Calculated properties

carbon dangling bond back-bonded to three silicon atoms near the interface of SiO₂ on the polar basal faces of 4H-SiC (model #4), 0.8 Å into the 4H-SiC from interface 2, the C face, (000-1), of 4H-SiC against SiO2, total charge 0, reaction: C• + H2 → C-H + H / hybrid DFT (HSE06) (remark: one path at one site in one model; the products have a lower arrangement; this method missed its lab check) / final-state energy relative to the isolated neutral dangling bond and gas-phase H₂: 0.54 eV
a Si dangling bond (backed by three O) near the interface of SiO2 on Si(110), 4.3 Å into the amorphous SiO2 from interface 2, total charge 0, reaction: Si• + H2 → Si-H + H / LC-ωPBE (remark: one path at one site in one model; the products have a lower arrangement; the same calculation in HSE06 missed its lab check) / final-state energy relative to the isolated neutral dangling bond and gas-phase H₂: 0.49 eV